r²SCAN+D3(BJ) predicts that YAlCO(11-20) surface (space group #186) (6.9 Å thick) has a surface energy σ of 1.93 J m-2.
HSE predicts that Ti2NbSi6(001) surface (space group #21) (6.6 Å thick) (remark: doubtful: it includes the strain energy of another functional's geometry) has a surface energy σ of 2.28 J m-2.
r²SCAN predicts that Mo2VO6(001) surface (space group #136) (4.2 Å thick) has a surface energy σ of 1.71 J m-2.
r²SCAN gives CsScMnBr6(11-20) surface (space group #149) (6.8 Å thick) a surface energy σ of 0.13 J m-2.
LDA gives MoSi2-type OsAl2(001) surface (12.4 Å thick) (remark: doubtful: it includes the strain energy of another functional's geometry) a surface energy σ of 2.20 J m-2.
r²SCAN+rVV10 predicts that Cs2Cd2SPo2(010) surface (space group #12) (4.7 Å thick) (remark: doubtful: it includes the strain energy of another functional's geometry) has a surface energy σ of 0.35 J m-2.
HSE predicts that the (010) surface of IrPdSi2 (space group Pmc21) (18.2 Å film) (remark: doubtful: it includes the strain energy of another functional's geometry) has a surface energy σ of 1.93 J m-2.
SOGGA predicts that RbMgSbBr6(11-20) surface (space group #149) (3.5 Å thick) (remark: doubtful: it includes the strain energy of another functional's geometry) has a surface energy σ of 0.17 J m-2.
HSE gives Au6Cu7(10-11) surface (space group #166) (4.2 Å thick) (remark: doubtful: it includes the strain energy of another functional's geometry) a surface energy σ of 1.05 J m-2.
GGA-PBEsol predicts that Ta3WMo8(001) surface (space group #71) (9.5 Å thick) has a surface energy σ of 3.80 J m-2.
GGA-PBEsol predicts that La2Co2Ge2N(010) surface (space group #12) (7.9 Å thick) has a surface energy σ of 1.56 J m-2.
r²SCAN predicts that the (010) surface of CdZn3S3Te (space group Cm) (4.0 Å film) has a surface energy σ of 0.22 J m-2.
GGA-PBEsol gives CeRh2Sn2(100) surface (space group #129) (8.8 Å thick) a surface energy σ of 1.07 J m-2.
GGA-PBEsol predicts that AgTlI2(100) surface (space group #140) (12.3 Å thick) has a surface energy σ of 0.14 J m-2.
r²SCAN+SOC predicts that BaPt4Si4(100) surface (space group #87) (4.2 Å thick) (remark: doubtful: it includes the strain energy of another functional's geometry) has a surface energy σ of 1.19 J m-2.
AM05 predicts that the (110) surface of Ca2Ta2O7 (space group C2/m) (10.9 Å film) (remark: doubtful: it includes the strain energy of another functional's geometry) has a surface energy σ of 0.76 J m-2.